formula; case; functional; Wiberg bond order from Mo to the ligand's phenolic O; Wiberg bond order from Mo to the ligand's carbonyl O; lowest Wiberg bond order from Mo to oxo; highest Wiberg bond order from Mo to oxo; Wiberg bond order from Mo to water
aqueous [MoO3(C6H5O3)(H2O)]⁻; "distorted octahedral, singlet, ligand bound by 1 carbonyl O and 1 phenolic O; ligand, in any protonation state: maltolate"; ωB97M-V/SMD//B3LYP-D4 with no outer waters; 0.39; 0.26; 1.47; 1.52; 0.13